Computed values

GGA-PBEsol gives rhombohedral YSbO3 (R3m) a mean electron mass of 0.68 m_e.